Computed values

formula	case	theory	remark	result
N on O's site near the interface of amorphous HfO2 on amorphous InGa3Zn2O8	0.1 Å into the amorphous InGa3Zn2O8 from interface 1, at a site bonded to 2 Hf + 1 In	HSE06 hybrid DFT	one site in one model	net spin moment (charge state +3) 2 μB; length of the N atom's shortest bond, to O (charge state +3) 1.229 Å; intrinsic atomic orbital (IAO) charge of the N atom (charge state +3) -0.16 e; largest Hirshfeld spin of one atom, on N (charge state +3) 1.01 μB
H interstitial near the interface between HfO2/SiO2 and Si0.75Ge0.25(001) strained to Si	3.7 Å into the Si0.75Ge0.25 from interface 1, the upper (001) face of Si0.75Ge0.25 against SiO2, bonded to 2 Si at charge +1, bonded to 1 Si at charge -1	HSE06 hybrid DFT	one site in one model	net spin moment (charge state -1) 0.00 μB; length of the H atom's shortest bond, to Si (charge state -1) 1.623 Å; intrinsic atomic orbital (IAO) charge of the H atom (charge state -1) -0.23 e
P atom on the Ge dangling-bond site, back-bonded to two Ge and one O, near the GeO2/Ge(001) interface	0.8 Å from interface 1 on the Ge side	HSE06 hybrid DFT	one site in one model	net spin moment (charge state +1) 1 μB; length of the P atom's shortest bond, to O (charge state +1) 1.559 Å; intrinsic atomic orbital (IAO) charge of the P atom (charge state +1) 0.72 e; largest Hirshfeld spin of one atom, on P (charge state +1) 0.47 μB
an O vacancy with added H and F near the interface of monoclinic HfO2(001) on amorphous SiO2	0.2 Å into the monoclinic HfO2 from interface 1	HSE06 hybrid DFT	one site in one model	net spin moment (charge state 0) 0.00 μB
interstitial H near the interface of amorphous ZrO2 on amorphous Al2O3	4.7 Å into the amorphous Al2O3 from interface 2, bonded to 1 O at charge +1, bonded to 2 Al at charge -1	HSE06 hybrid DFT	one site in one model; its depth differs with its charge	net spin moment (charge state +1) 0.00 μB; length of the H atom's shortest bond, to O (charge state +1) 1.012 Å; intrinsic atomic orbital (IAO) charge of the H atom (charge state +1) 0.36 e
N dangling-bond site backed by two Si with H added, close to the Si3N4/polar-GaN interfaces	5.4 Å deep in a-Si3N4 on Ga-face GaN (0001), interface 1	HSE06 hybrid DFT	one site in one model	net spin moment (charge state 0) 0.00 μB
H interstitial near the Si(001) interface with Si4O5N2	host a-Si4O5N2, depth from interface 1: 0.0 Å, bonded neighbors: 1 Si at q = +1, 1 Si at q = -1	HSE06 hybrid DFT	one site in one model; its rebonding leaves an atom further out short of a bond	net spin moment (charge state 0) 1 μB; length of the H atom's shortest bond, to Si (charge state 0) 1.473 Å; intrinsic atomic orbital (IAO) charge of the H atom (charge state 0) -0.11 e; largest Hirshfeld spin of one atom, on Si (charge state 0) 0.48 μB
Te on Si's site near the interface of pseudomorphic Si0.75Ge0.25 on Si(001)	depth 2.1 Å in Si0.75Ge0.25 from interface 1, 4 Si nearest neighbours	HSE06 hybrid DFT	one site in one model	net spin moment (charge state +1) 1 μB; length of the Te atom's shortest bond, to Si (charge state +1) 2.636 Å; intrinsic atomic orbital (IAO) charge of the Te atom (charge state +1) 0.30 e; largest Hirshfeld spin of one atom, on Si (charge state +1) 0.09 μB
regular O atom (as a self-trapping site) near the interface of amorphous Al2O3 on amorphous InGa3Zn2O8	within a-Al2O3, 1.9 Å beyond interface 2, first shell of 2 Al	HSE06 hybrid DFT	one site in one model	net spin moment (charge state +1) 1 μB; largest Hirshfeld spin of one atom, on O (charge state +1) 0.48 μB
C interstitial near the 4H-SiC(11-20)/nitrided SiO2 interface	0.9 Å from interface 2 inside 4H-SiC, 1 C + 2 Si bonds in charge state +2, 4 Si bonds in charge state -2	HSE06 hybrid DFT	one site in one model; its depth differs with its charge	net spin moment (charge state +2) 0.00 μB; length of the C atom's shortest bond, to C (charge state +2) 1.257 Å; intrinsic atomic orbital (IAO) charge of the C atom (charge state +2) -0.31 e
an O vacancy with added 2 H near the interface of amorphous Al2O3 on ZnO(11-20)	0.5 Å into the amorphous Al2O3 from interface 1	HSE06 hybrid DFT	one site in one model	net spin moment (charge state +1) 1 μB; largest Hirshfeld spin of one atom, on H (charge state +1) 0.36 μB
one O2 molecule on a free-standing h-BN sheet one atomic layer thick with a hole made by removing one N atom and its three nearest neighbours, its 6 edge atoms each bearing a single H	translocation transition state	rev-vdW-DF2 on r2SCAN+rVV10 geometries	-	net spin moment 2 μB
O vacancy in the near-interface region of amorphous SiO2 on a single MoS2 layer	within a-SiO2, 7.3 Å beyond interface 2, first shell of 2 Si	HSE06+D3(BJ)	one site in one model	net spin moment (charge state +1) 1 μB; shortest distance across the vacancy, Si-Si (charge state +1) 3.40 Å; largest Hirshfeld spin of one atom, on Si (charge state +1) 0.64 μB
H-decorated O vacancy near the interface of amorphous HfO2 on amorphous Al2O3	at a depth of 5.5 Å in amorphous HfO2 from interface 1	HSE06 hybrid DFT	one site in one model	net spin moment (charge state +1) 0.00 μB; length of the H atom's shortest bond, to Hf (charge state +1) 2.192 Å; intrinsic atomic orbital (IAO) charge of the H atom (charge state +1) -0.37 e
nitrogen vacancy with an added hydrogen atom near the interface of Al2SiO5 deposited on GaN(0001)	1.5 Å into the GaN from its (0001) gallium-face interface with Al2SiO5 (interface 1)	HSE06 hybrid DFT	one site in one model; the passivant doesn't stay bonded at the defect; its depth differs with its charge	net spin moment (charge state +3) 1 μB; length of the H atom's shortest bond, to O (charge state +3) 1.081 Å; intrinsic atomic orbital (IAO) charge of the H atom (charge state +3) 0.38 e; largest Hirshfeld spin of one atom, on Ga (charge state +3) 0.43 μB
one He atom on free-standing monolayer 1H-MoS2 with a vacancy of one Mo and three of its S neighbours (cut from the upper face)	at the transition state for passing through	rev-vdW-DF2 on r2SCAN+rVV10 geometries	the defect has reconstructed, with an atom moved to another site	net spin moment 0.00 μB